Al1 Ga2 In1 O6 (#8), -3% [100] uniaxial strain / PBE / maximum distance from Al to its first-shell neighbors 2.098 Å / mean lateral strain ε$_{lat}$ 0.865 %
InGaAlN3 (Cmc21), at 5 GPa / PBEsol / maximum distance from Al to its first-shell neighbors 1.899 Å / relative volume change -2.704 %
Al1 As3 Ga4 Sb2 (#8), -1.6% isotropic strain within the (001) plane / PBE / maximum distance from Al to its first-shell neighbors 2.676 Å / (001) out-of-plane strain 1.139 %
Al1 B2 Ga1 N4 (#38), -1% [001] uniaxial strain / PBEsol / maximum distance from Al to its first-shell neighbors 1.848 Å / mean lateral strain ε$_{lat}$ 0.301 %
Al1 Si2 Y2 (#71), +1.5% [010] uniaxial strain / r2SCAN / maximum distance from Al to its first-shell neighbors 2.635 Å / mean lateral strain ε$_{lat}$ -0.405 %
Al6 Cu2 Ir1 (#10), at 4 gigapascals / r2SCAN / maximum distance from Al to its first-shell neighbors 2.968 Å / relative volume change -3.159 %
Al1 B7 N8 (#35), -1% [100] uniaxial strain / PBE+D3(BJ) / maximum distance from Al to its first-shell neighbors 1.697 Å / mean lateral strain ε$_{lat}$ 0.143 %
Al11 Ga1 (#38) / PBEsol / maximum distance from Al to its first-shell neighbors 2.869 Å